At the GFN1-xTB (tight binding) level, Zr3WS2Se6 in P3m1, trigonal (remark: doubtful: it relaxed to a cell whose proportions differ from the given one's by over 8%) shows an electronic DOS in a window of about ±0.4 eV centered on the Fermi energy of 0.420 states/eV per atom.
According to DFT (PBE), HfZrGe2O8 in I-4m2 has a volume of 12 Å^3/atom.
According to HSE06@PBE, K3Sb2Cl9 in P321, trigonal (+3% isotropic strain within the (0001) plane) has a theoretical E_g^dir of 3.517 eV.
According to SevenNet-l3i5 (machine-learned potential), Pd2BC2 in I4/mmm, tetragonal has a lowest optical-branch frequency at the BZ center (negative for an imaginary mode) of 29.45 cm^-1.
At the optB86b-vdW level, ScMgSe2I in I-4m2, tetragonal (remark: without LO-TO splitting) shows a highest optical phonon frequency at Γ of 293 cm^-1.
According to DFT (PBEsol), Ru2TaTi in P4/mmm, tetragonal (constrained to the TiWRu2 lattice) has an electronic DOS in a window of about ±0.2 eV centered on the Fermi energy of 0.764 states/eV per atom and an average band velocity magnitude at E_F of 4.217 10⁵ m/s.
According to r²SCAN+D4, In3GaAs3Bi in Amm2 has a bulk modulus B of 53 GPa.
At the PET-OMat-S (machine-learned potential) level, Hf3CN2 in Cmcm, orthorhombic shows a bulk modulus B of 249 GPa.
According to DFT (PBEsol), GaInY2O6 in P-6m2, hexagonal (+1% [1-100] uniaxial strain) has a volume of 13 Å^3/atom.
According to HSE06@PBE, MgCdZn2Te4 in P3m1 has a theoretical E_g^dir of 1.771 eV.
At the r2SCAN meta-GGA level, In4Cu7Co in P-3m1, trigonal shows an E_form of 0.1 eV atom⁻¹.
According to WC, VMn2BiO7 in Cm, monoclinic (+2% isotropic strain within the (001) plane) has a total magnetic moment per atom of 0.7 μB/atom.
At the r2SCAN meta-GGA level, ScLi2SbS4 in C2/m, monoclinic shows a volume of 19 Å^3/atom.
According to GFN1-xTB (tight binding), Al4PAs3 in P-43m, cubic (+1% [001] uniaxial strain) has a strain energy of 0.365 meV atom⁻¹ and a uniaxial stress (+ tensile, − compressive) of 0.552 GPa.
According to B3LYP, Mg4SeTe3 in Cm, monoclinic has a theoretical band gap E_g of 3.3 eV.
At the PET-OMat-S (machine-learned potential) level, Nb3TiC2N2 in P3m1, trigonal (-0.5% isotropic strain within the (0001) plane) shows a volume of 11 Å^3/atom.